[TASK] near-interface V_O–F defect in the m-HfO2(001)/a-SiO2 stack, depth in a-SiO2 = 2.0 Å, relative to interface 1 (remark: one site in one model; the same calculation in HSE06 missed its lab check): (+1/-1) charge transition level above the VBM of monoclinic HfO2 = 4.12 eV